DFT results

HSE06 run on B3 beryllium monosulfide, at p = 4.5 GPa finished: calculated Eg = 4.1 eV; vs measured: BeS (F-43m) at ambient pressure: band gap = 5.5 eV